optPBE-vdW run on CaGa (space group Pnma, orthorhombic) finished: density of states within about 0.2 eV of the Fermi energy = 0.640 states/eV per atom
PBEsol run on ordered MgSb0.5As1.5 (space group Cmc2_1, orthorhombic) (remark: without LO-TO splitting) finished: maximum zone-center phonon frequency (no LO-TO splitting) = 283 1/cm
r2SCAN run on Ba2LaNbO6 (space group C2/m, monoclinic), shear strain of +4.5% between the [010] and [100] directions (remark: doubtful) finished: electron effective mass = 0.84 m0
rVV10 run on ordered Al0.5Ga0.5Te (space group Cm, monoclinic), biaxially strained by +1.5% in the (001) plane finished: cell volume per atom = 32.6 Å³ per atom
SOGGA run on AgAu3O4 (space group P1, triclinic) (remark: doubtful: it includes the strain energy of another functional's geometry) finished: ΔE_f = -0.07 eV atom⁻¹
MACE-MPA-0 (machine-learned potential) run on MnCo3Pd (space group Imm2, orthorhombic) (remark: without LO-TO splitting) finished: maximum zone-center phonon frequency (no LO-TO splitting) = 191 1/cm
LDA run on MgGa2SnO6 (space group P-3m1, trigonal) (remark: doubtful: it relaxed to a cell whose proportions differ from the given one's by over 8%) finished: hole conductivity effective mass (directional harmonic mean) = 0.783 m0
PBEsol run on Pb5SnS3Te3 (space group P3m1, trigonal), -2.4% [0001] uniaxial strain (remark: doubtful: the gap is so narrow that the bands may be inverted) finished: electron effective mass = 0.14 m0
PBEsol run on Y2MnRu2 (space group Immm) finished: cell volume per atom = 19.0 Å³ per atom
r2SCAN run on FeNi9Zn2 (space group P4/mmm), at 7.5 GPa finished: total magnetic moment per atom = 0.64 Bohr magnetons per atom
PBEsol run on Zr8SiC3 (space group R-3m) finished: cell volume per atom = 18.3 Å³ per atom
rev-vdW-DF2 run on Nb5Se4 (space group I4/m), +2.25% shear strain between [001] and [100] finished: density of states within about 0.2 eV of the Fermi energy = 0.571 states/eV per atom
r2SCAN run on Re3Pt12Cu (space group P4/mmm, tetragonal) finished: density = 20.64 g/cm3, nearest-neighbor distance averaged over all atoms = 2.736 Å, unit-cell parameter a = 3.903 Å, lattice parameter c = 15.65 Å, average Re-site bond length (12 nearest neighbors) = 2.763 Å
PBEsol run on Ru3Mo4 (space group I4/mmm, tetragonal), at the lattice parameters of W3Mo4 finished: C33 = 218.8 GPa, C44 = 65.49 GPa, Poisson's ratio (Voigt–Reuss–Hill average) = 0.397, polycrystalline P-wave velocity = 5.043 km s⁻¹, polycrystalline shear wave velocity = 2.084 km s⁻¹, Debye temperature derived from elastic moduli = 281.7 K
PET-MAD-S 1.6 (machine-learned potential) run on Ba4Hf3Se10 (space group I4/mmm) finished: cell volume per atom = 29.5 Å³ per atom
r2SCAN run on Li2GeTe3 (space group P1) finished: hole conductivity effective mass (directional harmonic mean) = 1.041 m0, Voigt–Reuss–Hill shear modulus = 8.41 GPa, isotropic Young's modulus in the Voigt–Reuss–Hill (VRH) scheme = 21.73 GPa, ω_max(Γ) of the simulation cell = 336.2 1/cm, total-energy difference E − E(ordered Imm2) = 33.18 meV atom⁻¹, Poisson's ratio (Voigt–Reuss–Hill average) = 0.292